Calculated properties

Sc$_{2}$O$_{3}$ with an amorphous structure, reaction Sc-O + H2O → Sc-OH + H-O of one molecule with one Sc-O bond, at one 2.11 Å bond picked for a low transition state and for a low product, with the attacked Sc bonded to 6 O, and the leaving O to 4 Sc at angles of 101°, 104° and 113° to the bond, at the transition state; r2SCAN+rVV10 (remark: a learned potential made the glass; the attacked bond doesn't fully break); Bader charge on Sc at the site of attack 2.08 e; AIM charge on the departing oxygen atom -1.38 e; q$_{Bader}$(O of the molecule) -1.34 e; QTAIM charge of the transferred H atom 0.60 e